## Ru7Co (Pmmm)
PBEsol results
remark: doubtful: it includes the strain energy of another functional's geometry
heat of formation: 0.2 eV atom⁻¹

## intermetallic PtFeCo<sub>3</sub>Ni<sub>3</sub> (P4mm, tetragonal)
PET-OMat-S (machine-learned potential) results
heat of formation: -0.1 eV atom⁻¹

## potassium lanthanum hafnium oxide (KLaHf<sub>2</sub>O<sub>6</sub>) (C2/m, monoclinic)
PBE results
heat of formation: -3.1 eV atom⁻¹

## intermetallic Ru<sub>3</sub>RhAl<sub>4</sub> (Im-3m, cubic)
PET-OMat-S (machine-learned potential) results
heat of formation: -0.8 eV atom⁻¹

## titanium platinum selenide (TiPtSe<sub>4</sub>) (P2<sub>1</sub>/m, monoclinic)
r2SCAN results
remark: doubtful: it includes the strain energy of another functional's geometry
heat of formation: -0.8 eV atom⁻¹

## InGaPAs (R3m, rhombohedral)
MS2 results
remark: doubtful: it includes the strain energy of another functional's geometry
heat of formation: -0.2 eV atom⁻¹

## hafnium tungsten titanium silicide (HfWTi<sub>2</sub>Si<sub>4</sub>) (Pm, monoclinic)
PBEsol results
heat of formation: -0.6 eV atom⁻¹

## zirconium titanium carbide (ZrTiC<sub>2</sub>) (Pmmn, orthorhombic)
optB88-vdW results
remark: doubtful: it includes the strain energy of another functional's geometry
heat of formation: -1.0 eV atom⁻¹